Q: What does DD-PBE0 on HSE06 geometries give for the C_O–Sr_Hf complex in HfZrO4 (Pc, monoclinic) (polar orthorhombic phase, Hf and Zr in alternate (001) planes, charge -1, spin 1/2, on the O site with 2 Hf and 1 Zr at a mean 2.11 Å, about C1 symmetry, nucleus: O with 1 C at 1.45 Å, 2 Zr at 2.27 to 2.28 Å and 2 Hf at 2.28 to 2.60 Å, 1.45 Å from the atom with the most spin)?
A: The ¹⁷O hyperfine coupling (A_xx + A_yy + A_zz)/3 is -8.79 MHz, the electron–nuclear dipolar coupling constant T for ¹⁷O (A∥ = A_iso + 2T) is -14.0 MHz, the electric quadrupole interaction constant eQV_zz/h of O-17 is -6.93 MHz and the Voronoi atomic spin population ρ is 0.087 electrons.

Task: estimate the r²SCAN result for a Zn atom (bonded to 4 O; 3.64 Å from the defect) at an O vacancy holding one H (charge -1; as H on metal; the missing O was bonded to 1 In, 1 Ga and 1 Zn; nearest metals Zn at 1.5 Å, Ga at 1.8 Å, In at 2.0 Å, Ga at 2.7 Å and Zn at 3.5 Å) in amorphous In-Ga-Zn-O (In:Ga:Zn = 2:1:1) (remark: such values missed their lab check; a learned potential made the glass; the structure isn't a minimum in HSE06; it may ionize in a larger cell; metals trap two of the electrons, and in HSE06 such forms are almost never as stable as charge +1).
Answer: ⁶⁷Zn quadrupole coupling C_Q (eQV_zz/h) 23.8 MHz and electric-field-gradient (EFG) asymmetry η 0.71

Task: estimate the r²SCAN+rVV10 result for the etch step (*N)Si(OH)3 + H2O(g) → *NH + Si(OH)4(g) (H2O breaking the last Si-N back bond; once the site has reacted with 2 H2O) on NH2/NH-terminated a-Si3N4 (4.3 NH2 nm⁻², 4.3 NH nm⁻²) (initial d(Si-O) = 1.63, 1.64, 1.64 Å and d(Si-N) = 1.71 Å at the reacting Si, 1.71 Å bond broken, cell area 1.16 nm²) (remark: this method missed its lab check on barriers; its edge-sharing tetrahedra may be unusually reactive; one patch of a glass that a learned potential made; one site of one small amorphous model; the surface is metastable, as it has a lower form).
Answer: barrier height ΔE‡ above the adsorbed pre-reaction complex 1.58 eV, ΔE‡ measured from the separated reactants 0.90 eV and reverse activation barrier with respect to the adsorbed final state 1.08 eV

Q: What does harmonic transition-state theory on rev-vdW-DF2 give for the reaction Mo((CH3)3CN)2(N(CH3)2)2* → Mo((CH3)3CN)2(CH3NCH2)(N(CH3)2)* + H* on Mo(321) precovered with 7.8 O per nm² (1.67 nm² cell) (remark: this method missed its lab check on clean surfaces' barriers; the layer rearranges into a higher form than its reference, and a lower one may exist; it may split as it lands; may be too fast, as any rise to the separated fragments isn't counted)?
A: The base-10 logarithm of the forward reaction rate constant in s⁻¹ at 200 °C is 6.1, the base-10 logarithm of the forward reaction rate constant in s⁻¹ at 300 °C is 7.4 and the base-10 logarithm of the forward reaction rate constant in s⁻¹ at 400 °C is 8.3.

Task: estimate the RPBE result for interstitial N next to a vacancy of Si in NiSi2 (Fm-3m) (in a hole beside the vacant site) (remark: not checked against measurements; the real crystal may never be dilute in its defects).
Answer: formation energy relative to that of off-center N on Si's site -0.25 eV, relative formation energy of N (most stable site = 0) under extreme Ni-rich conditions, at which a native defect forms at no energy cost 0.19 eV, relative formation energy of N (most stable site = 0) under extreme Si-rich conditions, at which a native defect forms at no energy cost 1.82 eV and relative formation energy of N (most stable site = 0) at chemical potentials midway between the two limits 0.83 eV

Q: What does HSE give for C on O's site next to Si on Zr's site in monoclinic ZrO2 (P21/c) (charge +3, spin 1/2, on the O site with 3 Zr at a mean 2.09 Å, about C1 symmetry, nucleus: O with 1 C at 1.33 Å and 2 Zr at 2.13 to 2.35 Å, 1.33 Å from the atom with the most spin)?
A: The ¹⁷O hyperfine coupling (A_xx + A_yy + A_zz)/3 is -17.5 MHz, the electron–nuclear dipolar coupling constant T for ¹⁷O (A∥ = A_iso + 2T) is -21.4 MHz, the electric quadrupole interaction constant eQV_zz/h of O-17 is -7.32 MHz, the EFG asymmetry (V_xx − V_yy)/V_zz is 0.47, the Voronoi atomic spin population ρ is 0.125 electrons and the s-projected spin magnetization within the atom's PAW sphere is 0.003 electrons.

Q: What does HISS give for interstitial H near the interface of SiO2 on relaxed Si0.5Ge0.5(001) (Si0.5Ge0.5 side of interface 1, 0.3 Å in, coordinated by 2 Si when charged +1 and by 1 Si when charged -1) (remark: one site in one model; shallow levels aren't counted)?
A: The thermodynamically stable charge state for E_F at the Si0.5Ge0.5 valence band maximum is 1 e and the equilibrium charge state with E_F at the conduction band edge of Si0.5Ge0.5 is -1 e.

Q: What does r²SCAN-D4//ωB97X-D3(BJ) give for gaseous Al(NCO)3 (name: tris(isocyanato)aluminium) (remark: not checked against measurements; this method's vertical and adiabatic electronic energies are in an impossible order, so at least one is poor)?
A: The ionization energy without geometry relaxation is 10.11 eV and the adiabatic ionisation energy is 10.30 eV.

Task: estimate the transition-state theory on r²SCAN+rVV10 result for the reaction H2S(g) → SH* + H* (dissociative adsorption; SH goes to the In atom and H to the P atom) at two top atoms that face each other across a trough (bare In and bare P) on pristine InP(110) (1.47 nm² surface cell) (remark: this method missed its lab check on barriers).
Answer: common logarithm of the rate coefficient in s⁻¹ for reaction from the adsorbed state at T = 400 °C 11.8, common logarithm of the rate coefficient in s⁻¹ for reaction from the adsorbed state at T = 550 °C 11.9 and common logarithm of the rate coefficient in s⁻¹ for reaction from the adsorbed state at T = 700 °C 12.1

Task: estimate the r²SCAN+rVV10 on rev-vdW-DF2 geometries result for an ordered monolayer of the amine C4H11N (R-NH2 → RNH2*, R = butyl) on unmodified silver (111) (remark: not checked against measurements; a small difference, which magnifies errors; at one density or more, not every molecule is bonded to the surface).
Answer: reaction energy per additional molecule as coverage goes from 3.97 to 4.63 nm⁻² (negative if favourable) 0.0 eV and reaction energy per additional molecule as coverage goes from 4.63 to 5.56 nm⁻² (negative if favourable) -1.5 eV

Q: What does r²SCAN on r²SCAN+rVV10 geometries give for V-doped 2H-WS2 (P63/mmc) with 3.12% of W sites substituted (5.7×10²⁰ cm⁻³) (bulk layered phase, periodic dopants (q = 0), cell fixed to the undoped r2SCAN+rVV10 lattice) (remark: not checked against measurements)?
A: The (E_VBM − E_F)_SOC − (E_VBM − E_F)_noSOC for the rigid-band pristine host with the same number of holes is -0.001 eV.

Q: What does HSE give for Pt_i in zinc blende GaAs (net magnetization 1 μB (q = +1), 0 μB (q = 0)) (remark: from an extrapolated curve; such barriers missed their lab check, and real ones can be far lower)?
A: The Marcus barrier for electron capture in charge state +1 is 0.89 eV, the classical barrier for hole capture at charge state 0 (configuration-coordinate diagram) is 0.00 eV and the hole capture barrier from Marcus theory (initial charge state 0) is 0.00 eV.